{"formula": "ZnAl10O16", "sg": "R3m", "xc": "HSE06", "density [g/cc]": 3.93, "energy above the convex hull of competing phases [meV/atom]": 27}
{"formula": "hydrazine bisborane (H10B2N2)", "sg": "Pc", "xc": "r2SCAN", "density [g/cc]": 0.94, "energy above the convex hull of competing phases [meV/atom]": 54, "energy of cohesion [eV per atom]": 3.58}
{"formula": "Ta2AlC MAX phase", "experimental value": "density 11.82 g/cm³", "xc": "r2SCAN", "density [g/cc]": 11.66, "energy above the convex hull of competing phases [meV/atom]": 4, "electronic density of states at the Fermi level N(EF) [per eV per atom]": 0.31}
{"formula": "K5Bi2Sb2", "sg": "C2/m", "xc": "r2SCAN", "density [g/cc]": 3.83, "energy above the convex hull of competing phases [meV/atom]": 3, "energy of cohesion [eV per atom]": 2.08, "electronic density of states at the Fermi level N(EF) [per eV per atom]": 0.22}
{"formula": "CuSn2Te3", "sg": "R3m", "case": "ISPIN = 1", "xc": "r2SCAN+rVV10", "density [g/cc]": 6.49, "energy of cohesion [eV per atom]": 3.29, "electronic density of states at the Fermi level N(EF) [per eV per atom]": 0.454}
{"formula": "AgMgInSe3", "sg": "Cm", "xc": "r2SCAN+rVV10", "density [g/cc]": 4.94, "energy above the convex hull of competing phases [meV/atom]": 26, "energy of cohesion [eV per atom]": 3.42}
{"formula": "TiGeO4", "sg": "I41md", "xc": "r2SCAN", "density [g/cc]": 5.16, "energy above the convex hull of competing phases [meV/atom]": 49, "energy of cohesion [eV per atom]": 5.82}
{"formula": "Mo6Co7 μ phase", "xc": "r2SCAN", "density [g/cc]": 9.84, "energy above the convex hull of competing phases [meV/atom]": 83, "energy of cohesion [eV per atom]": 5.06, "electronic density of states at the Fermi level N(EF) [per eV per atom]": 0.86}
{"formula": "Gd3NbO7", "sg": "Cmcm", "xc": "r2SCAN", "density [g/cc]": 7.49, "energy above the convex hull of competing phases [meV/atom]": -5, "energy of cohesion [eV per atom]": 7.05}
{"formula": "Ag2BeSnSe4", "sg": "I-42m", "xc": "r2SCAN+rVV10", "density [g/cc]": 5.68, "energy above the convex hull of competing phases [meV/atom]": 54, "energy of cohesion [eV per atom]": 3.46}
{"formula": "TiTeS", "sg": "P3m1", "xc": "r2SCAN+D4", "density [g/cc]": 4.84, "energy above the convex hull of competing phases [meV/atom]": 14, "electronic density of states at the Fermi level N(EF) [per eV per atom]": 0.32}
{"formula": "ZrRh2Cu", "sg": "P4/mmm", "xc": "r2SCAN", "density [g/cc]": 10.15, "energy above the convex hull of competing phases [meV/atom]": -32, "energy of cohesion [eV per atom]": 5.77, "electronic density of states at the Fermi level N(EF) [per eV per atom]": 0.72}
{"formula": "Ta2Ru3Pd3", "sg": "Pmmm", "xc": "PBEsol", "density [g/cc]": 14.05, "energy above the convex hull of competing phases [meV/atom]": 36, "electronic density of states at the Fermi level N(EF) [per eV per atom]": 0.66}
{"formula": "MgAl2SiN4", "sg": "Pmn21", "xc": "r2SCAN", "density [g/cc]": 3.21, "energy above the convex hull of competing phases [meV/atom]": 4, "energy of cohesion [eV per atom]": 5.59}
{"formula": "Pd3Ag5", "sg": "R-3m", "xc": "rev-vdW-DF2", "density [g/cc]": 10.96, "energy above the convex hull of competing phases [meV/atom]": 3, "electronic density of states at the Fermi level N(EF) [per eV per atom]": 0.38}
{"formula": "Cd3ZnTe4", "sg": "I-42m", "xc": "r2SCAN+rVV10", "density [g/cc]": 5.77, "energy above the convex hull of competing phases [meV/atom]": 4, "energy of cohesion [eV per atom]": 2.48}
{"formula": "BiIn3S6", "sg": "Pnma", "xc": "r2SCAN+rVV10", "density [g/cc]": 5.45, "energy above the convex hull of competing phases [meV/atom]": 72, "energy of cohesion [eV per atom]": 3.50}
{"formula": "ZnMnTi2O6", "sg": "R3", "xc": "r2SCAN", "density [g/cc]": 4.92, "energy above the convex hull of competing phases [meV/atom]": 7, "energy of cohesion [eV per atom]": 5.85}
{"formula": "lead tellurite (PbTeO3)", "sg": "P41", "experimental value": "PbTeO3 (matthiasweilite, triclinic, P-1): density 7.314 g/cm³ (X-ray density)", "xc": "r2SCAN", "density [g/cc]": 7.37, "energy above the convex hull of competing phases [meV/atom]": -10, "energy of cohesion [eV per atom]": 3.94}
{"formula": "Ag2SbSe3", "sg": "C2/m", "xc": "r2SCAN+rVV10", "density [g/cc]": 5.69, "energy above the convex hull of competing phases [meV/atom]": 151, "energy of cohesion [eV per atom]": 2.91}
{"formula": "Li3PdH2", "sg": "P-3m1", "xc": "r2SCAN", "density [g/cc]": 3.62, "energy above the convex hull of competing phases [meV/atom]": 19, "energy of cohesion [eV per atom]": 2.68, "electronic density of states at the Fermi level N(EF) [per eV per atom]": 0.09}
{"formula": "Zr4InC3", "sg": "P63/mmc", "xc": "r2SCAN", "density [g/cc]": 6.79, "energy above the convex hull of competing phases [meV/atom]": 0, "energy of cohesion [eV per atom]": 6.94, "electronic density of states at the Fermi level N(EF) [per eV per atom]": 0.21}
{"formula": "Mn2GeS4", "sg": "Pnma", "experimental value": "density 3.56 g/cm³ (olivine, pycnometry)", "xc": "r2SCAN", "density [g/cc]": 3.64, "energy above the convex hull of competing phases [meV/atom]": -3, "energy of cohesion [eV per atom]": 3.97}
{"formula": "PaVO5", "sg": "Pbcm", "xc": "r2SCAN+U", "density [g/cc]": 6.38, "energy above the convex hull of competing phases [meV/atom]": -27}
{"formula": "ErZnAsO", "sg": "P4/nmm", "xc": "r2SCAN", "density [g/cc]": 8.01, "energy above the convex hull of competing phases [meV/atom]": -15}
{"formula": "delta-aluminium oxyhydroxide", "sg": "Pmn21", "experimental value": "density 3.533 g/cm³ (δ)", "xc": "r2SCAN", "density [g/cc]": 3.53, "energy above the convex hull of competing phases [meV/atom]": 26, "energy of cohesion [eV per atom]": 5.37}
{"formula": "Zn2SnSe4", "sg": "I-42m", "xc": "r2SCAN", "density [g/cc]": 5.19, "energy above the convex hull of competing phases [meV/atom]": 19, "energy of cohesion [eV per atom]": 2.97}
{"formula": "Hf4C3Sb", "sg": "P63/mmc", "xc": "r2SCAN", "density [g/cc]": 12.20, "energy above the convex hull of competing phases [meV/atom]": 6, "energy of cohesion [eV per atom]": 7.32, "electronic density of states at the Fermi level N(EF) [per eV per atom]": 0.22}
{"formula": "Cs2SbBr5", "sg": "I4mm", "xc": "r2SCAN+rVV10", "density [g/cc]": 4.18, "energy above the convex hull of competing phases [meV/atom]": 27, "energy of cohesion [eV per atom]": 2.88}
{"formula": "ZrNbPt6", "sg": "P4/mmm", "xc": "r2SCAN", "density [g/cc]": 17.60, "energy above the convex hull of competing phases [meV/atom]": 101, "energy of cohesion [eV per atom]": 6.57, "electronic density of states at the Fermi level N(EF) [per eV per atom]": 0.63}
{"formula": "BaIrGa6", "sg": "P4/mmm", "xc": "r2SCAN", "density [g/cc]": 7.77, "energy above the convex hull of competing phases [meV/atom]": 26, "energy of cohesion [eV per atom]": 3.75, "electronic density of states at the Fermi level N(EF) [per eV per atom]": 0.35}
{"formula": "TiWNi6", "sg": "Pmm2", "xc": "r2SCAN", "density [g/cc]": 10.55, "energy above the convex hull of competing phases [meV/atom]": 14, "energy of cohesion [eV per atom]": 5.31, "electronic density of states at the Fermi level N(EF) [per eV per atom]": 0.71}